Computed values

A surface Cu atom (bonded to H and 9 Cu; level with the adsorbate-free surface's top heavy atom; one of 3 alike) beside reacted SiH3(NiPr2) (split into C6H16NSi (on Cu) and H (on Cu)) on clean Cu(111) (adsorption density 1.14 nm⁻²) was studied in PBEsol ΔSCF on r²SCAN+rVV10 geometries (remark: its lab check passed, but had no case like this; other products may be lower), where its binding energy of the Cu 2p3/2 photoemission line (zero at the Fermi level, calibrated using one measured line) equals 932.71 eV and its XPS chemical shift of Cu 2p3/2 from the substrate component equals -0.10 eV.